Simulation summary

| Compound | Symmetry | System | Theory | Remark | Energy of formation [eV] |
|---|---|---|---|---|---|
| B2GaInN4 | I-42m, No. 121 | neutral B monovacancy, relative to the pure elements, supercell of 32 atoms | OFR2 | doubtful: it includes the strain energy of another functional's geometry | 5.9 |
| AgCu2Al2 | P4/mbm | neutral Al-on-Ag antisite, 40-atom cell, from the pure elements | r²SCAN+D4 | - | 0.5 |
| Cd4MgS3Se2 | P1, No. 1 | neutral antisite Mg on the Cd sublattice (next to 3 S and 1 Se), relative to the pure elements, supercell of 30 atoms | PET-OMat-S (machine-learned potential) | - | -1.4 |
| Al4Cu2NiRu | Amm2, No. 38 | neutral antisite Ni on the Ru sublattice, relative to the pure elements, supercell of 32 atoms | r²SCAN+rVV10 | - | 0.5 |
| Al3As3Ga4P4 | R3m, No. 160 | neutral antisite As on the Ga sublattice (site 3 of 4), relative to the pure elements, supercell of 42 atoms | rSCAN | doubtful: it includes the strain energy of another functional's geometry | 2.7 |
| Cs2O3Zr | Cmcm, No. 63 | neutral Cs monovacancy, relative to the pure elements, supercell of 36 atoms | vdW-DF2 | doubtful: it includes the strain energy of another functional's geometry | 3.4 |
| spinel CdIn2O4 | Fd-3m, No. 227 | neutral Ti at an interstitial site, relative to the pure elements, supercell of 28 atoms | LDA | doubtful: it includes the strain energy of another functional's geometry | -0.4 |
| Ti6Rh7Al16 | Fm-3m | neutral Al-on-Rh antisite (site 1 of 2), 29-atom cell, from the pure elements | PBEsol | - | 2.9 |
| Mo2Nb3W3 | R-3m, No. 166 | neutral Mo monovacancy, relative to the pure elements, supercell of 32 atoms | PBEsol | - | 4.1 |
| Al2As3Ga2P | Cm, No. 8 | neutral As monovacancy (site 4 of 4), relative to the pure elements, supercell of 32 atoms | r²SCAN+D3(BJ)-ATM | - | 4.3 |
| SrSc2O4 | Fd-3m | neutral Sr vacancy, 56-atom cell, from the pure elements | PBEsol | - | 9.0 |
| ScZn2Ge | P4/mmm | neutral Sc-on-Ge antisite, 32-atom cell, from the pure elements | r2SCAN | - | 1.7 |
| Al3VZr2 | R-3m, No. 166 | neutral Zr monovacancy, relative to the pure elements, supercell of 24 atoms | r2SCAN | doubtful | 2.6 |
| AgAuCuIn | P3m1, No. 156 | neutral Ag monovacancy, relative to the pure elements, supercell of 36 atoms | PET-MAD-S 1.6 (machine-learned potential) | - | 0.6 |
| InMg7 | Fm-3m, No. 225 | neutral In monovacancy, supercell of 64 atoms, under magnesium-rich conditions | r²SCAN+D3(BJ)-ATM | doubtful | 1.1 |
| AlAsInP | I212121, No. 24 | neutral P monovacancy, relative to the pure elements, supercell of 32 atoms | r2SCAN | - | 3.5 |
| Cu4La3Zn7 | C2/m, No. 12 | neutral Cu monovacancy (9-fold site), relative to the pure elements, supercell of 28 atoms | r²SCAN+SOC | doubtful: it includes the strain energy of another functional's geometry | 0.6 |
| Pb4S3Te | Amm2 | neutral Te vacancy, 32-atom cell, from the pure elements | PBEsol | - | 1.7 |
| In2Zn | Fm-3m, No. 225 | neutral antisite Zn on the In sublattice, supercell of 24 atoms, under zinc-rich conditions | LDA | doubtful: it includes the strain energy of another functional's geometry | 0.8 |
| CdCl2 | - | neutral Cl monovacancy in a sheet, supercell of 36 atoms, under chlorine-rich conditions | r2SCAN | - | 3.7 |
| Ba2O8Zr3 | C2/m, No. 12 | neutral O monovacancy (site 1 of 3), relative to the pure elements, supercell of 26 atoms | r2SCAN | - | 6.8 |
| BaGa2Si2 | Cmcm, No. 63 | neutral Ga monovacancy, relative to the pure elements, supercell of 30 atoms | HSE06 | doubtful: it includes the strain energy of another functional's geometry | 2.1 |
| Y3Sc5N8 | C2/m | neutral Sc interstitial, 32-atom cell, from the pure elements | SevenNet-0 (machine-learned potential) | - | 3.6 |
| HgZn6S5Se2 | R3m | neutral Zn vacancy (site 4 of 6), 42-atom cell, from the pure elements | MACE-MPA-0+D3(BJ) (machine-learned potential) | - | 3.8 |
| Y4AlSe2 | P21/m | neutral Al vacancy, 28-atom cell, from the pure elements | PBEsol | doubtful: it relaxed to a cell whose proportions differ from the given one's by over 8% | 1.7 |
| cubic quadruple perovskite CaMn7O12 | - | neutral O monovacancy, relative to the pure elements, supercell of 40 atoms | HSE06 | not the ground state; doubtful: it includes the strain energy of another functional's geometry | 3.1 |
| LaP2Rh2 | P3221, No. 154 | neutral antisite P on the Rh sublattice (site 2 of 2), relative to the pure elements, supercell of 30 atoms | SevenNet-0 (machine-learned potential) | - | 1.8 |
| S2Sc3Si | Immm, No. 71 | neutral H at an interstitial site, relative to the pure elements, supercell of 30 atoms | LAK | doubtful: it includes the strain energy of another functional's geometry | 0.6 |
| Mo3S6Se2V | P3m1, No. 156 | neutral O at an interstitial site, relative to the pure elements, supercell of 36 atoms | HSE06+D3(BJ) | doubtful: it includes the strain energy of another functional's geometry | -0.3 |
| Al6BGaN8 | F-43m, No. 216 | neutral native Ga interstitial, relative to the pure elements, supercell of 32 atoms | HSE06 | doubtful: it includes the strain energy of another functional's geometry | 5.4 |
| PtPd6Ag | P4/mmm | neutral Pt-on-Pd antisite (next to 2 Ag, 8 Pd and 2 Pt), 32-atom cell, from the pure elements | PBEsol | - | 0.0 |
| LaAlTa2O8 | Cm | neutral Al-on-Ta antisite (site 2 of 2), 24-atom cell, from the pure elements | PBEsol | doubtful | 5.0 |